Simulation summary

activated complex in the gas-phase protolytic reaction between Si(OCH3)4 and HI that yields SiI(OCH3)3 and CH3OH, singlet path | ωB97X-D3(BJ) | length of the breaking Si–O bond: 1.88 Å | order of the breaking silicon-oxygen bond from Mayer analysis: 0.70 | length of the breaking H–I bond: 2.30 Å | order of the breaking hydrogen-iodine bond from Mayer analysis: 0.16 | length of the developing silicon–iodine bond: 2.80 Å | BO_Mayer(Si–I) of the forming bond: 0.62
the first intermediate in the aqueous cleavage of the Si-O bond of Si(OH)3-OB(OH)3⁻ (a cluster model of borosilicate glass) by H2F3⁻, 3 further explicit waters, etchant at 1 mol/L, associative path; at this point: adduct | B3LYP-D4/C-PCM (remark: continuum solvation is poor at so high a charge) | Si–O_LG distance (LG: leaving group): 1.655 Å | Si–F distance to the incoming group: 1.813 Å | entering group–reaction centre–leaving group bond angle: 88 deg